Computed values

formula	space group	theory	average volume per atom [Å^3/atom]
RhBe₂	Fd-3m	DFT-PBEsol	9.4
GaPSeS₃	P2₁/c	r²SCAN+rVV10	24.0
CaNiSi₃	I4mm	DFT (r2SCAN)	15.9
PtCuBe5	P-6m2	DFT (r2SCAN)	9.6